Simulation summary

otherwise clean Si(001) surface in its 2×1 reconstruction under −1.5% in-plane strain, reaction Cl* + H* → HCl(g) (recombinative desorption) at the two atoms of one dimer (Si-Cl and Si-H), cell cross-section 2.29 nm² parallel to the surface / r2SCAN+rVV10 (remark: not checked against measurements) / E<sub>rxn</sub> to fully separated products: 2.89 eV
reaction cod* → cyclo[CH2CH2CHCHCH2CHCHCH]* + H* on Cu(111), cod: 1,5-cyclooctadiene / rev-vdW-DF2 (remark: this method missed its lab check) / energy barrier for the surface reaction from the adsorbed initial state: 1.00 eV / energy of the activated complex relative to the reactant in the gas phase: 0.30 eV
clean (0001) facet of Ru, reaction Ru(dmpd)2 → C14H21Ru* + H* (by C-H scission; Ru(dmpd)2 = bis(2,4-dimethylpentadienyl)ruthenium) at a full inhibitor layer of bis(dimethylamino)dimethylsilane (bound by SiMe2(NMe2)2 → SiC6H17N2* + ½ H2; 1.9 per nm²), in-plane cell area 1.57 nm², pressure of the gas 10 Pa / transition-state theory on r2SCAN+rVV10 (remark: not checked against measurements; a product has no bond to the surface, and might desorb; assumes that the H is carried off; the inhibitors move aside, over an unknown barrier; with estimated vibrations) / log10(net TOF / s⁻¹) at 150 °C, without competing reactions: -16.5 / log10(net TOF / s⁻¹) at 250 °C, without competing reactions: -13.9 / log10(net TOF / s⁻¹) at 350 °C, without competing reactions: -12.1
gas-phase reaction e + MoH<sub>2</sub> → MoH + H⁺ + 2e / r2SCAN-D4//ωB97X-D3(BJ) (remark: not checked against measurements) / thermochemical threshold at 0 K: 15.98 eV
uncovered (110) face of molybdenum, O atom (bonded to C, and to 2 Mo of the surface) of intact adsorbed hexafluoroacetylacetone (enol), coverage = 0.89/nm2 / PBEsol ΔSCF on r2SCAN+rVV10 geometries (remark: its lab check passed, but had no case like this) / O 1s core-level binding energy (CLBE, Fermi-level reference, aligned to one measured peak): 531.59 eV
CH<sub>3</sub>CH(CH<sub>3</sub>)OH* on Al-terminated Al<sub>3</sub>Ti(110) / rev-vdW-DF2 (remark: this method missed its lab check on binding energies) / ΔG of adsorption at 200 °C and a pressure of 10 Pa, harmonic adsorbate model: 0.41 eV / ΔG of adsorption at 300 °C and a pressure of 10 Pa, harmonic adsorbate model: 0.65 eV / ΔG of adsorption at 400 °C and a pressure of 10 Pa, harmonic adsorbate model: 0.89 eV
the gas-phase reaction MoOF3 → MoF3 + O / PBE0-D3(BJ) / length of the Mo-O bond to the dissociating ligand before dissociation: 1.646 angstrom / total WMBO to the leaving ligand: 2.01 / relaxed stretching force constant of the bond being broken: 929 N/m / Q<sub>Bader</sub>(L), L = leaving ligand, reactant geometry: -0.78 e / unrelaxed electronic dissociation energy: 643 kJ/mol
beta-silicon nitride (P6<sub>3</sub>/m), substitutional Y impurity at the Si site (Y<sub>Si</sub>), charge 0, spin 1/2, about Cs symmetry, nucleus: Y with 5 N at 2.08 to 2.84 Å, part of the defect, 2.17 Å from the atom with the most spin / DD-PBE0 on HSE06 geometries (remark: the isotropic part lacks core polarization) / isotropic part of the ⁸⁹Y hyperfine tensor: 7.66 MHz / anisotropic ⁸⁹Y hyperfine parameter b (A∥ = a + 2b): -1.97 MHz
ZrO<sub>2</sub> in the tetragonal P42/nmc phase with 6.25% cerium substitution on the cation sublattice, polar-phase (111) in-plane lattice, ε<sub>∥</sub> = +1%, this phase in its lowest-energy epitaxial orientation, single quasirandom Zr<sub>30</sub>Ce<sub>2</sub>O<sub>64</sub> supercell / PBEsol (remark: not checked against measurements) / theoretical bandgap energy (counting any defect levels): 2.41 eV
layered hexagonal Ga<sub>0.75</sub>Sc<sub>0.25</sub>N doped with 16.7 cat% B, held flat, zero stress, one Ga<sub>28</sub>Sc<sub>12</sub>B<sub>8</sub>N<sub>48</sub> special quasirandom structure (SQS) / r2SCAN (remark: not checked against measurements) / unit-cell dimension a: 3.268 angstrom / c-axis lattice parameter: 4.919 angstrom
freestanding Hf<sub>0.5</sub>Zr<sub>0.5</sub>O<sub>2</sub> membrane with (-101) faces and 8 cation layers, derived from the monoclinic P21/c polymorph, Hf planes alternating with Zr planes, H<sub>2</sub>O coverage: 5 per 35 Å² cell on each face / r2SCAN+rVV10 (remark: this method missed its lab check) / surface formation energy (mean of both faces, relative to the crystal and free H2O at 0 K): -0.91 J/m² / mean H<sub>2</sub>O uptake energy per molecule, relative to the adsorbate-free film (negative if downhill): -1.151 eV
the gas-phase dissociative electron attachment e⁻ + MgI(OH) → Mg(OH) + I⁻ / PBE0-D3(BJ)//ωB97X-D3(BJ) (remark: not checked against measurements) / thermochemical threshold at 0 K: 0.42 eV
α-cristobalite SiO<sub>2</sub>(101) surface with 4.9 single silanol groups per nm², surface O atom (bonded to H and Si, and to Nb of the adsorbate; donating an H bond to O; 0.2 Å below the adsorbate-free surface's top heavy atom) beside intact adsorbed NbCl5, coverage = 0.61/nm2 / r2SCAN ΔSCF on r2SCAN+rVV10 geometries (remark: its lab check passed, but had no case like this) / O 1s core-electron binding energy (CEBE) from the adsorbate-free substrate's vacuum level on a scale anchored to one measured line: 539.06 eV / O 1s relative binding energy (substrate line set to zero): 1.09 eV / ΔBE_initial(O 1s) vs. substrate peak: 1.26 eV / final-state term of ΔE<sub>B</sub>(O 1s) relative to the substrate peak: -0.17 eV
amorphous hydrogenated silicon with 10 at.% hydrogen content (simulated as H<sub>12</sub>Si<sub>108</sub>), reaction Si-Si + H2O → Si-OH + H-Si of one molecule with one Si-Si bond, at one 2.37 Å bond picked as typical, with the attacked Si bonded to 4 Si, and the leaving Si to 4 Si at angles of 90°, 96° and 116° to the bond, in the product / r2SCAN+rVV10 (remark: a learned potential made the glass) / distance between the attacked and leaving Si atoms: 3.49 angstrom / Si–O distance (attacked atom to the molecule's O): 1.71 angstrom / separation between the incoming molecule's O and the transferred H: 3.70 angstrom / separation between the departing silicon and the hydrogen being transferred: 1.52 angstrom
otherwise clean Si(001)-2×1, with its top two layers of Ge, reaction Cl* + H* → HCl(g) (recombinative desorption) at neighbouring atoms of two dimers in one row (Ge-Cl and Ge-H), cell cross-section 2.36 nm² parallel to the surface / r2SCAN+rVV10 / R(Cl-H) in the transition-state geometry, new bond: 1.42 angstrom / transition-state interatomic distance of the Ge–H bond broken in the reaction: 2.07 angstrom / transition-state interatomic distance of the Ge–Cl bond broken in the reaction: 2.60 angstrom / lower bound on the magnitude of the imaginary frequency at the transition state: 46 cm⁻¹
BN (F-43m), C on B's site next to interstitial H, charge 0 / r2SCAN / mean Bader charge on 3 N atoms at 1.7 Å from the defect centre: -1.84 e / N Bader charge (one atom, 1.8 Å from the defect center): -2.14 e / mean Bader charge on 7 B atoms at 2.5 Å from the defect centre: 2.20 e / mean Bader charge on 3 B atoms at 2.8 Å from the defect centre: 2.20 e / N Bader charge (one atom, 3.9 Å from the defect center): -2.20 e
native cobalt oxide, modelled as wurtzite CoO(0001) with 5.7 bridging OH/nm², reaction MoO2Cl2 → MoO2Cl* + Cl* at a full inhibitor layer of acetic acid (bound by AcOH + OH* → C2H3O2* + H2O; 5.7 per nm²), in-plane cell area 1.40 nm², pressure of the gas 10 Pa / transition-state theory on r2SCAN+rVV10 (remark: not checked against measurements; from a constrained structure, not a true saddle; its electronic state is in doubt; with estimated vibrations) / base-10 logarithm of the Arrhenius A factor for reaction from the adsorbed precursor state in s⁻¹ at 400 °C: 11.9 / log10(k/s⁻¹) from the adsorbed state at 400 °C: 5.6
interstitial oxygen in amorphous indium gallium zinc oxide (In:Ga:Zn = 1:3:6), at a site where it rests at charge 0 as a peroxide ion, with O bonded to Zn at 1.97 Å, In at 2.19 Å, and O bonded to Ga at 1.86 Å, Zn at 2.13 Å, Zn at 2.23 Å / HSE06 (remark: a learned potential made the glass; not checked against measurements, and a related check on crystals missed; one site in one model) / E(2-/0) - E<sub>VBM</sub>: 1.38 eV
Σ3 (55-7)//(-1-13) asymmetric [1-10] tilt grain boundary in cubic diamond Ge / PBEsol (remark: not checked against measurements; a lower structure may exist; may not be converged; may depend on the cell's size) / work of separation per unit area: 1.77 J/m²
amorphous InGaZnO4 (cooled at 3 K/ps), In atom (bonded to 5 O; 3.44 Å from the defect) at an O vacancy holding two H (charge 0; as two H on metals; the missing O was bonded to 3 In and 1 Zn; nearest metals Zn at 1.9 Å, In at 2.2 Å, In at 2.2 Å, In at 2.3 Å and Ga at 3.1 Å) / r2SCAN (remark: such values missed their lab check, which had only other elements; a learned potential made the glass) / C_Q(¹¹⁵In): 135 MHz / electric-field-gradient (EFG) asymmetry η: 0.36
one Li atom on free-standing pristine monolayer 1H-MoSe2, where it lands / r2SCAN+rVV10 (remark: this method missed its lab check) / d<sub>⊥</sub> from the sheet mid-plane: 3.17 angstrom
α-quartz germanium dioxide (P3<sub>1</sub>21), oxygen divacancy (V<sub>O</sub>–V<sub>O</sub>), lowest-energy configuration for each charge state / HSE06 (remark: not checked against measurements) / hydrostatic strain-induced shift in formation energy for charge state q = 0 at ΔV/V = -1.5%: -65 meV / hydrostatic strain-induced shift in formation energy for charge state q = 0 at ΔV/V = +1.5%: 65 meV / change in defect formation energy at -2% biaxial strain in the (001) plane for charge state 0: -95 meV / change in defect formation energy at +2% biaxial strain in the (001) plane for charge state 0: 93 meV / change in defect formation energy at -1% strain under uniaxial stress along [100] for charge state 0, most favorable orientation: -27 meV / change in defect formation energy at +1% strain under uniaxial stress along [100] for charge state 0, most favorable orientation: 1 meV
electron-impact dissociative attachment of GaHBr<sub>2</sub> gas forming GaBr<sub>2</sub> and H⁻ / r2SCAN-D4//ωB97X-D3(BJ) (remark: not checked against measurements) / thermochemical threshold at 0 K: 2.38 eV
P21/c HfO<sub>2</sub> with 3.12% of the cations replaced by Mg, charge-balanced by O vacancies at 1.56% site concentration, polar-phase (111) in-plane lattice, ε<sub>∥</sub> = +2%, this phase in its lowest-energy epitaxial orientation, single quasirandom Hf<sub>31</sub>MgO<sub>63</sub> supercell / r2SCAN+rVV10 / Bader charge of Mg (average): 1.77 e / Bader charge of Hf (average): 2.72 e / Bader charge of O (average): -1.36 e
a-Ta<sub>2</sub>O<sub>5</sub> surface at a coverage of 4.7 OH/nm², band of the bend of OH bonded to two Ta (the lower in wavenumber of 2 such; one mode per cell), cell covering 1.3 square nanometres / r2SCAN+rVV10 (remark: not checked against measurements; one small patch, and a learned potential made the glass) / infrared band strength per cell for out-of-plane polarisation: 32 km/mol
the aqueous oxidation of the Si-As bond of Si(OH)3-AsH2 (a cluster model of arsenic-doped silicon) by peracetic acid, 3 further explicit waters, etchant at 1 mol/L, multistep oxidation / B3LYP-D4/C-PCM (remark: this method missed its lab check; B3LYP-D4 and ωB97M-V disagree, so the saddle may be misplaced) / Gibbs free energy increase at 25 °C between the two points that define the ωB97M-V barrier: 48.7 kJ/mol
the aqueous cleavage of the Si-C bond of SiF3-CH3 (a cluster model of a low-k organosilicate) by HF2⁻, 4 further explicit waters, etchant at 1 mol/L, associative path / ωB97M-V/C-PCM//B3LYP-D4 (remark: this method missed its lab check) / overall free-energy barrier ΔG‡ (25 °C, largest climb from the reactants or any earlier minimum): 113.1 kJ/mol / log10 of the reaction rate per bond in 1/s from the Eyring equation at 25 °C with 1 M etchant: -7.0
clean MgO(100), reaction MgCl2(PMe3)* + PMe3(g) → MgCl2(PMe3)2* at a top Mg atom (originally bonded to 5 O), simulation cell with a 1.41 nm² cross-section parallel to the surface / HSE06-D3(BJ)//r2SCAN+rVV10 (remark: not checked against measurements; a state may be metastable) / ligand uptake energy (negative = exothermic): -0.67 eV
hexagonal lanthanum oxide (P-3m1), Ge-N pair (Ge<sub>La</sub>–N<sub>O</sub>), charge +2, at a 4-fold site of O, C1 symmetry, local vibrational mode: the 3rd highest of 3 found about its light atoms / r2SCAN (remark: further local modes may be missing) / fractional contribution of the defect's nitrogen atom to the kinetic energy of the mode: 0.48 / squared amplitude of the normalized mass-weighted eigenvector on a nearby O atom (larger value of 2 such atoms): 0.17 / kinetic energy distribution (KED) fraction for one germanium atom 1.85 Å from the defect's nitrogen: 0.12 / fraction of the mode's kinetic energy on one O atom 1.51 Å from the defect N atom: 0.11 / mode kinetic energy fraction on the smaller contributor of 2 nearby O atoms: 0.07 / polar angle θ of the displacement relative to c (defect N): 77 °
amorphous HfO2 with 6.7 OH per nm², methoxo(methyl)bis(methylcyclopentadienyl)hafnium adsorbed on a full inhibitor layer of aniline (bound by aniline + OH* → C6H6N* + H2O; 4.2 per nm²), 1.19 nm² cell, gas at 10 Pa / transition-state theory on ωB97M-V//r2SCAN+rVV10 (remark: not checked against measurements; one patch of a glass that a learned potential made; with estimated vibrations) / log₁₀ of the equilibrium fractional surface coverage of the undissociated molecule at 250 °C, reactions excluded: -6.7
gaseous dichlorodioxomolybdenum (MoO2Cl2), O atom (bonded to Mo; one of 2 alike), one molecule in free space / RPBE ΔSCF on r2SCAN+rVV10 geometries (remark: its lab check passed, but lacked some of these elements) / O 1s XPS binding energy on the vacuum scale with single-line experimental calibration: 538.25 eV / O 1s BE shift from O with 2 bonded H neighbors in H<sub>2</sub>O vapor: -1.65 eV
loss of one H atom from adsorbed NH<sub>3</sub> to the W(110) surface, leaving NH<sub>2</sub>* and H* / non-spin-polarized r2SCAN+rVV10//rev-vdW-DF2 in VASP (remark: the same calculation in rev-vdW-DF2 missed its lab check; these minima needn't be the lowest) / forward activation energy from the local minimum immediately preceding the transition state: 0.846 eV / barrier of the reverse reaction from the nearest minimum on the product side of the transition state: 1.835 eV